Calculated properties

rev-vdW-DF2 run on reaction Al(CH3CH(CH2)CH3)3* → Al(CH3CH(CH2)CH3)2* + CH3CH(CH2)CH3* on Al/Sc-terminated Al3Sc(111) precovered with 15.3 Al per nm², periodic surface cell of 2.03 square nanometres (remark: this method missed its lab check on clean surfaces' barriers; the surface itself rearranges; an adsorbed state may be short-lived; the layer rearranges into a higher form than its reference, and a lower one may exist; no saddle, as the path falls straight to the products; the top lies below the separated reactants or products) finished: maximum energy along the proposed reaction path, relative to the adsorbed reactant = -0.09 eV